Simulation summary

Li7TaO6 in R3, -1.2% uniaxial strain along [0001]
functional: r²SCAN50+SOC
calculated lowest direct band-gap energy E_dir: 9.736 eV

Mg2HgZnTe4 (magnesium mercury zinc telluride) in Pmm2, orthorhombic, +1.6% (100) biaxial strain, out-of-plane dimension fixed
functional: PBEsol
calculated lowest direct band-gap energy E_dir: 0.818 eV